At the WC level, Au9In4 (space group P-43m) shows a N(E) within ~0.4 eV of E_F of 0.219 states/eV per atom.